With r²SCAN-D4//ωB97X-D3(BJ), we obtain for the gas-phase dissociation SiH2(NMe2)2 → SiH2(NMe2) + NMe2 (remark: not checked against measurements) a bond dissociation energy at 0 K of 3.58 eV.